Calculated properties

LDA run on (11-20) hexagonal CoAl surface (P-6m2, no. 187), 4.1-Å-thick slab finished: magnetization M = 0.37 μB/atom
PBEsol run on orthorhombic Ru2PAs (Pmn2_1, no. 31) finished: V/N = 14.0 Å^3/atom
PBE run on monoclinic La3Al11 (C2/m, no. 12), lanthanum-site yttrium (Y(La)) (site 2 of 2), 1/6 substitution finished: density of states within about 0.4 eV of the Fermi energy = 0.336 states/eV per atom
HSE06 run on rhombohedral HfSiC2 (R3m, no. 160), hafnium-site bismuth (Bi(Hf)), biaxially strained by +2.25% in the ordered crystal's own (0001) plane, 1 out of 7 (remark: doubtful: the moment doesn't fit the electron count, so bands are partly filled on this k-mesh) finished: theoretical largest energy gap near the Fermi level = 1.805 eV, theoretical energy separation between the highest filled and lowest empty states = 0.000 eV, total spin magnetic moment of the cell = 0.750 Bohr magnetons, largest single-site spin moment (m_max) = 0.057 Bohr magnetons
r2SCAN run on (001) monoclinic FeNi2 surface (P2/m, no. 10), 6.0-Å-thick slab (remark: doubtful: it includes the strain energy of another functional's geometry) finished: γ_surf = 2.28 J/m²
r2SCAN run on cubic Si4Sn3Ge (P-43m, no. 215) finished: V/N = 25.7 Å^3/atom
PBE run on alpha-quartz GeO2 (P3221) finished: formation energy = -1.57 eV/atom; vs experimental value: formation enthalpy -551 kJ/mol (hexagonal, 298 K)
HSE06@PBE run on Rb4PdPtC4 (C2/m), (010) surface, 8.0 Å film finished: ionization potential (IP) = 3.35 eV